DFT results

formula & case & functional & remark & result \\
\hline
Al₂O₃ (amorphous, clean surface) & etch step ClF3(g) → ClF2 (on 1 Al and 1 O) + F (on 1 Al) (ClF3 breaking its Cl-F bond), cell area 1.11 nm² & r2SCAN+rVV10 & not checked against measurements; no saddle was found; one patch of a glass that a learned potential made; the barrier from the intact adsorbed state is unknown & activation energy Ea referenced to the path's starting point 0.00 eV \\
β-Si₃N₄ (0001) surface with NH₂ and NH densities of 6.0 and 6.0 nm⁻², respectively & reaction N-Zr(NEtMe)3* + NH3 → N-Zr(NH2)(NEtMe)2* + HNEtMe (co-reactant's ligand exchange; following N-H* + Zr(NEtMe)4 → N-Zr(NEtMe)3* + HNEtMe; the grafted Zr is bonded to one NH and one NH2 of the surface), 1.50 nm² supercell & HSE06-D3(BJ)//r2SCAN+rVV10 & r2SCAN+rVV10 missed its lab check on barriers & barrier height referenced to the adsorbed state 0.93 eV; ETS relative to separated reactants 0.24 eV; Eb,rev referenced to the adsorbed products 0.25 eV \\
densified glassy SiO₂ & reaction Si-O + NH3 → Si-NH2 + H-O of one molecule with one Si-O bond, attack at the Si of one SiO4 unit, 1.62 Å bond taken as typical, leaving O shared by 2 Si with a bridging angle of 125° & rev-vdW-DF2 on r2SCAN+rVV10 geometries & barely checked against measurements; the glass is a bond-switching model; other bonds change too; probably about 0.2 eV too low, to judge by coupled cluster on molecules; includes the molecule's move from another atom, where it may react more easily; a higher saddle may lie on the way & activation energy relative to the molecule's lowest-energy state next to the bond 1.30 eV \\
Ge(111) with a single hydrogen atom chemisorbed on each first-layer germanium atom & etch step (*Ge)3Ge(NH2) + H2O(g) → (*Ge)2Ge(NH2)(OH) + *GeH (H2O breaking the Ge-Ge back bond), cell area 1.25 nm² & rev-vdW-DF2//r2SCAN+rVV10 & r2SCAN+rVV10 missed its lab check on barriers & E_act (adsorbed reactants → TS) 2.09 eV; TS energy relative to isolated reactants 1.77 eV; reverse activation energy 0.98 eV \\
Si(100)-(2×1), with one H on each dimer atom & reaction Si-H* + LaCp3 → Si-La(C5H5)2* + CpH (ligand exchange on a hydrogen-ended surface), 1.18 nm² cell & HSE06-D3(BJ)//r2SCAN+rVV10 with a ωB97M-V cluster correction & not checked against measurements & E_act (adsorbed reactants → TS) 1.49 eV; TS energy relative to isolated reactants 0.58 eV; reverse activation barrier Ea,r with respect to the adsorbed products 0.24 eV; overall energy barrier including desorption (largest rise from any state to a subsequent one) 1.88 eV \\
amorphous HfOF2 & ligand transfer F* + SiHCl(CH3)2 → Cl* + SiHF(CH3)2, which hands Cl to a top Hf atom (originally bonded to 6 F), 1.39 nm² cell & RPBE//r2SCAN+rVV10 & r2SCAN+rVV10 missed its lab check on barriers; a higher saddle may lie on the way; one site of one small amorphous model; the barrier may be largely the molecule's release from another site & E(TS) − E(adsorbed state) 0.49 eV; transition state energy with respect to the separated reactants 0.89 eV; reverse barrier height referenced to the adsorbed products 0.71 eV \\
otherwise clean Ge₀.₈₇₅Sn₀.₁₂₅(001)-(2×1) coherently strained to Ge (−1.9% strain) & reaction Cl* + H* → HCl(g) (recombinative desorption) at neighbouring atoms of two dimers in one row (Ge-Cl and Ge-H), 2.56 nm² supercell & rev-vdW-DF2//r2SCAN+rVV10 & r2SCAN+rVV10 missed its lab check on barriers; a state with two lone dangling bonds may have a lower, spin-polarized form; one random arrangement of the alloy; the saddle may be that of another motion & Ea 1.23 eV; overall energy barrier including desorption (largest rise from any state to a later one) 1.47 eV \\
HfO₂(-111) (monoclinic phase, bare surface) & etch step *HfBr + HBr(g) → *HfBr-Br + H (on 1 O), where Br is shared with Hf (HBr splitting its H-Br bond; once the site has reacted with 1 HBr), 1.31 nm² supercell & RPBE//r2SCAN+rVV10 & not checked against measurements; the saddle may be that of another motion & activation barrier from an intermediate 0.37 eV; transition state energy with respect to the separated reactants 0.12 eV \\